ordered Mg0.25Zn0.75Se in P-43m, cubic, magnesium-site titanium, ordered phase of the alloy by DFT-r2SCAN (remark: the spin is unsure) => no. of unpaired electrons for defect charge +2 0.0, no. of unpaired electrons for defect charge +1 1, no. of unpaired electrons for defect charge 0 2, on-site magnetic moment of Ti in the +1 charge state, integrated over the PAW sphere 0.93 μ_B, on-site magnetic moment of Ti in the 0 charge state, integrated over the PAW sphere 1.62 μ_B
cubic Dy2O3, interstitial gold atom by DFT-r2SCAN (remark: the spin is unsure; a lower state may be missing; 4f moments left out) => no. of unpaired electrons for defect charge +4 1, no. of unpaired electrons for defect charge +3 0.0, no. of unpaired electrons for defect charge +1 0.0, no. of unpaired electrons for defect charge -1 0.0, on-site magnetic moment of Au in the +4 charge state, integrated over the PAW sphere 0.25 μ_B
3C-GaP, gallium-site platinum by DFT-r2SCAN (remark: the spin is unsure) => no. of unpaired electrons for defect charge +1 0.0, no. of unpaired electrons for defect charge 0 1, no. of unpaired electrons for defect charge -2 1, no. of unpaired electrons for defect charge -3 0.0, on-site magnetic moment of Pt in the 0 charge state, integrated over the PAW sphere 0.32 μ_B, on-site magnetic moment of Pt in the -2 charge state, integrated over the PAW sphere 0.32 μ_B
ordered AlSb0.5As0.5 in P-4m2, tetragonal, arsenic-site tin, ordered phase of the alloy by r2SCAN+rVV10 (remark: the spin is unsure) => no. of unpaired electrons for defect charge 0 1, no. of unpaired electrons for defect charge -1 0.0, on-site magnetic moment of Sn in the 0 charge state, integrated over the PAW sphere 0.17 μ_B
α-CaF2, calcium-site gold by DFT-r2SCAN (remark: the spin is unsure) => no. of unpaired electrons for defect charge +3 0.0, no. of unpaired electrons for defect charge 0 1, no. of unpaired electrons for defect charge -1 0.0, no. of unpaired electrons for defect charge -3 0.0, on-site magnetic moment of Au in the 0 charge state, integrated over the PAW sphere 0.68 μ_B
ordered Mg0.5Zn0.5O in Pmc2_1, orthorhombic, zinc-site platinum, ordered phase of the alloy by DFT-r2SCAN (remark: the spin is unsure) => no. of unpaired electrons for defect charge +2 2, no. of unpaired electrons for defect charge +1 1, no. of unpaired electrons for defect charge 0 2, no. of unpaired electrons for defect charge -1 1, no. of unpaired electrons for defect charge -2 0.0, on-site magnetic moment of Pt in the +2 charge state, integrated over the PAW sphere 1.01 μ_B
B-Nb2O5 in C2/c, monoclinic, niobium-site bismuth by DFT-r2SCAN => no. of unpaired electrons for defect charge +1 1, no. of unpaired electrons for defect charge 0 0.0, no. of unpaired electrons for defect charge -2 0.0
hexagonal CdS, cadmium-site potassium by r2SCAN+rVV10 => no. of unpaired electrons for defect charge +1 0.0, no. of unpaired electrons for defect charge 0 1, no. of unpaired electrons for defect charge -1 0.0
Al7BN8 in Cm, interstitial Pt, an ordered alloy by DFT-r2SCAN (remark: the spin is unsure; a lower state may be missing) => no. of unpaired electrons for defect charge +4 0.0, no. of unpaired electrons for defect charge +2 0.0, no. of unpaired electrons for defect charge +1 1, no. of unpaired electrons for defect charge 0 0.0, no. of unpaired electrons for defect charge -2 0.0, on-site magnetic moment of Pt in the +1 charge state, integrated over the PAW sphere 0.47 μ_B
ZrSiO4 in I4_1/amd, tetragonal, zirconium-site vanadium by DFT-r2SCAN => no. of unpaired electrons for defect charge +1 0.0, no. of unpaired electrons for defect charge 0 1, no. of unpaired electrons for defect charge -1 2, no. of unpaired electrons for defect charge -2 3, on-site magnetic moment of V in the 0 charge state, integrated over the PAW sphere 1.05 μ_B, on-site magnetic moment of V in the -1 charge state, integrated over the PAW sphere 1.87 μ_B
ScAl7N8 in Cm, interstitial W, an ordered alloy by DFT-r2SCAN (remark: the spin is unsure; a lower state may be missing) => no. of unpaired electrons for defect charge -1 1, no. of unpaired electrons for defect charge -2 2
tetragonal PbTiO3 in P4mm, Pd on Ti's site by DFT-r2SCAN (remark: the spin is unsure) => no. of unpaired electrons for defect charge 0 0.0, no. of unpaired electrons for defect charge -1 1, no. of unpaired electrons for defect charge -2 0.0, no. of unpaired electrons for defect charge -4 0.0, on-site magnetic moment of Pd in the -1 charge state, integrated over the PAW sphere 0.55 μ_B
rock-salt PbSe in Fm-3m, interstitial Cr by r2SCAN+rVV10 (remark: a lower state may be missing) => no. of unpaired electrons for defect charge +2 4, no. of unpaired electrons for defect charge +1 5, on-site magnetic moment of Cr in the +2 charge state, integrated over the PAW sphere 3.29 μ_B, on-site magnetic moment of Cr in the +1 charge state, integrated over the PAW sphere 3.56 μ_B
cubic BP, interstitial potassium atom by DFT-r2SCAN (remark: a lower state may be missing) => no. of unpaired electrons for defect charge +1 0.0, no. of unpaired electrons for defect charge 0 1
ordered AlSb0.125As0.875 in F-43m, cubic, interstitial manganese atom, ordered phase of the alloy by DFT-r2SCAN (remark: a lower state may be missing) => no. of unpaired electrons for defect charge +2 5, no. of unpaired electrons for defect charge +1 4, no. of unpaired electrons for defect charge 0 3, on-site magnetic moment of Mn in the +2 charge state, integrated over the PAW sphere 4.07 μ_B, on-site magnetic moment of Mn in the +1 charge state, integrated over the PAW sphere 3.76 μ_B, on-site magnetic moment of Mn in the 0 charge state, integrated over the PAW sphere 3.40 μ_B
orthorhombic Sb2S3, interstitial titanium atom by r2SCAN+rVV10 (remark: the spin is unsure; a lower state may be missing) => no. of unpaired electrons for defect charge +4 0.0, no. of unpaired electrons for defect charge +3 1, no. of unpaired electrons for defect charge -3 1, no. of unpaired electrons for defect charge -4 0.0